fluorinated monoclinic HfO<sub>2</sub>(-111) surface at a F coverage of 18.3 nm⁻², reaction Hf(TMEDA)* + 4 F* → Hf vacancy + HfF4(TMEDA)(g) (TMEDA = tetramethylethylenediamine) at a top Hf atom (originally bonded to 6 F; already out on the surface, 6.3 Å from its lattice site), 1.31 nm² supercell with the surface rebuilt by rev-vdW-DF2//r²SCAN+rVV10 (remark: not checked against measurements; the surface has many rebuilt forms, and lower ones may exist; the surface is metastable, as it has a lower form) => energy required for desorption of the etch product 2.57 eV
(110)-oriented CuCl surface, reaction Cu(py)* + Cl* → Cu vacancy + CuCl(py)(g) (py = pyridine) at a top Cu atom (originally bonded to 3 Cl), 1.60 nm² supercell by HSE06-D3(BJ)//r²SCAN+rVV10 (remark: not checked against measurements; the whole slab distorted, so it may not be the real surface) => energy required for desorption of the etch product 2.22 eV
(001)-oriented SnF<sub>4</sub> surface, reaction Sn(N2H4)* + 4 F* → Sn vacancy + SnF4(N2H4)(g) at a top Sn atom (originally bonded to 6 F), 1.65 nm² supercell by ωB97M-V//r²SCAN+rVV10 (remark: not checked against measurements) => energy required for desorption of the etch product 4.58 eV
ZrF<sub>4</sub> in the amorphous phase, reaction ZrI* + 3 F* → Zr vacancy + ZrF3I(g) at a top Zr atom (originally bonded to 6 F), 1.39 nm² supercell by HSE06-D3(BJ)//r²SCAN+rVV10 (remark: not checked against measurements; one site of one small amorphous model) => energy required for desorption of the etch product 2.73 eV
HfF<sub>4</sub> in the amorphous phase, reaction Hf(Me2amd)2* + 2 F* → Hf vacancy + HfF2(Me2amd)2(g) (Me2amd = N,N'-dimethylacetamidinate) at a top Hf atom (originally bonded to 6 F), 1.39 nm² supercell by HSE06-D3(BJ)//r²SCAN+rVV10 (remark: not checked against measurements; a state may be metastable; one site of one small amorphous model) => energy required for desorption of the etch product 3.22 eV
(10-10)-oriented LaCl<sub>3</sub> surface, reaction LaBr* + 2 Cl* → La vacancy + LaCl2Br(g) at a top La atom (originally bonded to 8 Cl), 1.96 nm² supercell by HSE06-D3(BJ)//r²SCAN+rVV10 (remark: not checked against measurements) => energy required for desorption of the etch product 5.17 eV
(10-14)-oriented MnCl<sub>2</sub> surface, reaction Mn(THF)2* + 2 Cl* → Mn vacancy + MnCl2(THF)2(g) at a top Mn atom (originally bonded to 5 Cl), 1.58 nm² supercell by ωB97M-V//r²SCAN+rVV10 (remark: not checked against measurements; a state may be metastable) => energy required for desorption of the etch product 2.76 eV
FeF<sub>3</sub>(01-12) at its fivefold site, reaction FeCl* + 2 F* → Fe vacancy + FeF2Cl(g) at a top Fe atom (originally bonded to 5 F), 1.33 nm² supercell by ωB97M-V//r²SCAN+rVV10 (remark: not checked against measurements; a state may be metastable) => energy required for desorption of the etch product 4.73 eV
(111)-oriented BaF<sub>2</sub> surface, reaction Ba(OCH3)* + F* → Ba vacancy + BaF(OCH3)(g) at a top Ba atom (originally bonded to 7 F), 1.48 nm² supercell by rev-vdW-DF2//r²SCAN+rVV10 (remark: not checked against measurements) => energy required for desorption of the etch product 5.37 eV
HfF<sub>4</sub>(100) + 1 HfF<sub>4</sub> unit, reaction HfBr4* → HfBr4(g) at the added Hf atom (originally bonded to 6 F), 1.52 nm² supercell by r²SCAN+rVV10 (remark: not checked against measurements; a state may be metastable) => energy required for desorption of the etch product 1.46 eV
NiCl<sub>2</sub>(10-14) + 1 NiCl<sub>2</sub> unit, reaction NiH2* → NiH2(g) at the added Ni atom (originally bonded to 4 Cl), 1.44 nm² supercell by rev-vdW-DF2//r²SCAN+rVV10 (remark: not checked against measurements; a state may be metastable; another spin state is close in energy; its electronic state is in doubt) => energy required for desorption of the etch product 2.23 eV
(110)-oriented NiF<sub>2</sub> surface, reaction Ni(HCOO)2* → Ni vacancy + Ni(HCOO)2(g) at a top Ni atom (originally bonded to 5 F), 1.20 nm² supercell by r²SCAN+rVV10 (remark: not checked against measurements; another spin state is close in energy) => energy required for desorption of the etch product 6.01 eV
GaF3(01-12) with one added GaF3 unit, reaction Ga(OCH3)2* + F* → GaF(OCH3)2(g) at the added Ga atom (originally bonded to 6 F), 2.01 nm² cell by r²SCAN+rVV10 (remark: not checked against measurements) => energy required for desorption of the etch product 4.05 eV
β-PbF2(111), reaction Pb(OCH3)2* → Pb vacancy + Pb(OCH3)2(g) at a top Pb atom (originally bonded to 7 F), 1.35 nm² cell by rev-vdW-DF2//r²SCAN+rVV10 (remark: not checked against measurements; may include a rearrangement of the surface; the vacancy's form may be peculiar to r2SCAN+rVV10) => energy required for desorption of the etch product 2.55 eV
ScF3(100) at its fivefold site, reaction Sc(CF3COO)3* → Sc vacancy + Sc(CF3COO)3(g) at a top Sc atom (originally bonded to 5 F), 1.62 nm² cell by r²SCAN+rVV10 (remark: not checked against measurements; a state may be metastable; includes a rearrangement of the surface; the vacancy's form may be peculiar to r2SCAN+rVV10) => energy required for desorption of the etch product 6.12 eV
(001)-oriented CuCl<sub>2</sub> surface, reaction Cu(acnac)2* → Cu vacancy + Cu(acnac)2(g) (acnac = 4-iminopent-2-en-2-olate) at a top Cu atom (originally bonded to 4 Cl), 1.67 nm² supercell by rev-vdW-DF2//r²SCAN+rVV10 (remark: not checked against measurements; a lower magnetic state may exist; a state is an ion pair, not a neutral adsorbed molecule; a state may be metastable; an electron also moves, which the equation doesn't show; its electronic state is in doubt) => energy required for desorption of the etch product 2.23 eV
Ni(111) with an adatom, reaction NiCl2(N2H4)* → NiCl2(N2H4)(g) at the added Ni atom (originally bonded to 3 Ni), 1.30 nm² cell by r²SCAN+rVV10 (remark: not checked against measurements; a state may be metastable) => energy required for desorption of the etch product 3.21 eV
CoF2(110), reaction Co(acac)2* → Co vacancy + Co(acac)2(g) at a top Co atom (originally bonded to 5 F), 1.25 nm² cell by HSE06-D3(BJ)//r²SCAN+rVV10 (remark: not checked against measurements; another spin state is close in energy; crowded by its periodic images) => energy required for desorption of the etch product 2.61 eV
CrF<sub>3</sub>(01-12) at its fivefold site, reaction CrCl2* + F* → Cr vacancy + CrFCl2(g) at a top Cr atom (originally bonded to 5 F), 1.27 nm² supercell by r²SCAN+rVV10 (remark: not checked against measurements; a state may be metastable; includes a rearrangement of the surface) => energy required for desorption of the etch product 6.01 eV
fluorinated α-Al2O3(0001), with 15.3 F per nm², reaction Al(NH2)* + 2 F* → Al vacancy + AlF2(NH2)(g) at a top Al atom (originally bonded to 3 O and 3 F), 1.37 nm² cell by rev-vdW-DF2//r²SCAN+rVV10 (remark: not checked against measurements) => energy required for desorption of the etch product 4.11 eV
YF3(010), reaction YBr* + 2 F* → Y vacancy + YF2Br(g) at a top Y atom (originally bonded to 8 F), 1.66 nm² cell by HSE06-D3(BJ)//r²SCAN+rVV10 (remark: not checked against measurements) => energy required for desorption of the etch product 5.92 eV
Cl-terminated (-111) surface of monoclinic HfO<sub>2</sub> with 9.2 Cl atoms per nm², reaction Hf(SCH3)3* + Cl* → Hf vacancy + HfCl(SCH3)3(g) at a top Hf atom (originally bonded to 4 O and 3 Cl), 1.31 nm² supercell by r²SCAN+rVV10 (remark: not checked against measurements; includes the strain of a crowded layer; may include a rearrangement of the surface) => energy required for desorption of the etch product 2.79 eV
(111)-oriented bixbyite Sc<sub>2</sub>O<sub>3</sub> with a clean surface, reaction Sc(Me2amd)3* + 3 H* (on O) → Sc vacancy holding 3 H + Sc(Me2amd)3(g) (Me2amd = N,N'-dimethylacetamidinate) at a top Sc atom (originally bonded to 5 O), 1.67 nm² supercell by HSE06-D3(BJ)//r²SCAN+rVV10 (remark: not checked against measurements; a state may be metastable) => energy required for desorption of the etch product 3.56 eV
(111)-oriented CdF<sub>2</sub> surface, reaction CdBr2* → Cd vacancy + CdBr2(g) at a top Cd atom (originally bonded to 7 F), 1.50 nm² supercell by RPBE//r²SCAN+rVV10 (remark: not checked against measurements) => energy required for desorption of the etch product 1.80 eV